Computed values

PuIn3 (P4/mmm) (+1.6% biaxial strain in the (001) plane) was studied in PBEsol (remark: not the ground state), where its cell parameter a equals 4.647 Å, its cell length c equals 4.520 Å, its calculated density equals 10.01 g/cc, its mean nearest-neighbour (NN) spacing equals 3.241 Å, its shortest In–X distance (X in the first shell) equals 3.241 Å and its first-shell In bond distance (max.) equals 3.286 Å. Experimentally, unstrained PuIn3 (partially ordered AuCu3 type, Pm-3m) has a density of 9.9 g/cm³ (X-ray). Within r2SCAN, WCo4NiSi9 (R3m) is found to have a cell parameter a of 3.786 Å, a cell length c of 46.89 Å, a calculated density of 6.256 g/cc, a mean nearest-neighbour (NN) spacing of 2.285 Å, a shortest Ni–X distance (X in the first shell) of 2.329 Å and a first-shell Ni bond distance (max.) of 2.462 Å. Within HSE06, monoclinic HgZnMg2Se4 (Cm) ([100] axis strained uniaxially by +2%) is found to have a cell parameter a of 14.25 Å, a b-axis length of 4.195 Å, a cell length c of 7.204 Å, a calculated density of 4.951 g/cc, a mean nearest-neighbour (NN) spacing of 2.543 Å and a shortest Se–X distance (X in the first shell) of 2.490 Å. Within PBEsol, La4InTe2S (I4/mmm) is found to have a cell parameter a of 6.290 Å, a cell length c of 12.53 Å, a calculated density of 6.418 g/cc and a mean nearest-neighbour (NN) spacing of 3.059 Å. tetragonal FeRhSr2Si2 (P-4m2) was studied in PBEsol, where its cell parameter a equals 4.062 Å, its cell length c equals 8.360 Å, its calculated density equals 4.698 g/cc and its mean nearest-neighbour (NN) spacing equals 2.614 Å. Within PBEsol, MgFeSn (P4/nmm) (spins parallel) is found to have a cell parameter a of 4.075 Å, a cell length c of 6.615 Å, a calculated density of 6.013 g/cc and a mean nearest-neighbour (NN) spacing of 2.724 Å. AgSnGe2Te4 (P2/m) (+1.5% uniaxial strain along [010]) was studied in r2SCAN, where its cell parameter a equals 7.326 Å, its b-axis length equals 4.302 Å, its cell length c equals 7.362 Å, its calculated density equals 6.700 g/cc, its mean nearest-neighbour (NN) spacing equals 2.974 Å and its shortest Te–X distance (X in the first shell) equals 2.939 Å. tetragonal NpAs2 (P4/nmm) was studied in PBEsol, where its cell parameter a equals 3.908 Å, its cell length c equals 7.913 Å, its calculated density equals 10.63 g/cc and its mean nearest-neighbour (NN) spacing equals 2.798 Å. When it is measured, a = 3.962, c = 8.115 Å (ZrSiS type). Ti3RuCoCu (I4/mmm) (-1.5% biaxial strain in the (001) plane) was studied in r2SCAN, where its cell parameter a equals 4.235 Å, its cell length c equals 18.64 Å, its calculated density equals 7.296 g/cc, its mean nearest-neighbour (NN) spacing equals 2.613 Å, its shortest Cu–X distance (X in the first shell) equals 2.647 Å and its first-shell Cu bond distance (max.) equals 3.119 Å. rhombohedral Re2Ba6N6O (R-3) ((0001) biaxial strain, ε = -1.6%) was studied in PBEsol, where its cell parameter a equals 7.921 Å, its cell length c equals 17.32 Å, its calculated density equals 6.862 g/cc, its mean nearest-neighbour (NN) spacing equals 2.211 Å, its shortest N–X distance (X in the first shell) equals 1.806 Å and its first-shell N bond distance (max.) equals 1.806 Å. Within PBE, hexagonal Ga2Co3Nd (P6/mmm) is found to have a cell parameter a of 9.116 Å and a cell length c of 3.843 Å. Measurements on it find a = 8.862, c = 4.105 Å (HoNi2.6Ga2.4 type). hexagonal AlNiLa (P-62m) ((0001) biaxial strain, ε = +1.6%) was studied in r2SCAN, where its cell parameter a equals 7.232 Å, its cell length c equals 4.037 Å, its calculated density equals 6.119 g/cc, its mean nearest-neighbour (NN) spacing equals 2.773 Å, its shortest La–X distance (X in the first shell) equals 2.956 Å and its first-shell La bond distance (max.) equals 3.740 Å. Hf4ZrTiN4O6 (Cm) (at 4 GPa) was studied in r2SCAN, where its cell parameter a equals 10.30 Å, its b-axis length equals 3.965 Å, its cell length c equals 10.39 Å, its calculated density equals 7.865 g/cc, its mean nearest-neighbour (NN) spacing equals 2.040 Å and its shortest N–X distance (X in the first shell) equals 2.022 Å. Within HSE06, tetragonal SnMg2SiAs4 (I-4) is found to have a cell parameter a of 5.985 Å, a cell length c of 11.34 Å, a calculated density of 4.049 g/cc, a mean nearest-neighbour (NN) spacing of 2.454 Å, a shortest Mg–X distance (X in the first shell) of 2.601 Å and a first-shell Mg bond distance (max.) of 2.637 Å. Within r2SCAN, tetragonal Pd6Si (P4/mmm) (under 6 GPa) is found to have a cell parameter a of 3.875 Å, a cell length c of 6.814 Å, a calculated density of 10.82 g/cc, a mean nearest-neighbour (NN) spacing of 2.491 Å, a shortest Pd–X distance (X in the first shell) of 2.391 Å and a first-shell Pd bond distance (max.) of 2.788 Å. Within r2SCAN, rhombohedral Sn2Pt4MgSr (R-3m) ([0001] axis strained uniaxially by +0.5%) is found to have a cell parameter a of 4.503 Å, a cell length c of 27.70 Å, a calculated density of 11.57 g/cc, a mean nearest-neighbour (NN) spacing of 2.719 Å, a shortest Sr–X distance (X in the first shell) of 3.312 Å and a first-shell Sr bond distance (max.) of 3.822 Å.